We ran HSE06 on an Os-for-Si substitution in 4H-silicon carbide [#186] (4H polytype, charge +1, spin 1/2, on the quasi-cubic site of Si, about Cs symmetry, nucleus: Si with 4 C at 1.87 to 1.91 Å, 3.11 Å from the atom with the most spin, mean of 4 alike) (remark: the isotropic part lacks core polarization) and found that its ²⁹Si isotropic hf coupling (A$_{xx}$ + A$_{yy}$ + A$_{zz}$)/3 is -28.4 MHz and its anisotropic ²⁹Si hyperfine constant b (A∥ = a + 2b) is -3.89 MHz. When a pair made of a Li interstitial and substitutional Pt in Si (silicon) (charge 0, spin 1/2, about C1 symmetry, nucleus: Si with 3 Si at 2.35 to 2.38 Å, 1 Pt at 2.36 Å and 1 Li at 2.67 Å, 2.36 Å from the atom with the most spin) is calculated with DD-PBE0 on HSE06 geometries (remark: the ground state is unsure; the isotropic part lacks core polarization), the ²⁹Si isotropic hf coupling (A$_{xx}$ + A$_{yy}$ + A$_{zz}$)/3 is -84.3 MHz and the anisotropic ²⁹Si hyperfine constant b (A∥ = a + 2b) is -18.4 MHz. When a Bi-for-Si substitution in beta-silicon nitride [#176] (charge -2, spin 1/2, about Cs symmetry, nucleus: Si with 4 N at 1.71 to 1.74 Å, 5.66 Å from the atom with the most spin, mean of 2 alike) is calculated with PBEsol on HSE06 geometries (remark: the isotropic part lacks core polarization), the ²⁹Si isotropic hf coupling (A$_{xx}$ + A$_{yy}$ + A$_{zz}$)/3 is -5.01 MHz and the anisotropic ²⁹Si hyperfine constant b (A∥ = a + 2b) is -0.21 MHz.